Computed values

trigonal NbS2Se2W [P3m1] | GFN1-xTB (tight binding) (remark: doubtful: it relaxed to a cell whose proportions differ from the given one's by over 8%) | lowest optical phonon at the zone centre (negative if imaginary): 11.87 cm⁻¹
InSrH3 [Pm-3m] | DFT (PBEsol) | density: 4.642 g/cm³ | mean distance to the nearest neighbour: 2.268 Å | lattice constant a: 4.189 Å | mean distance from the In site to its 6 nearest neighbours: 2.094 Å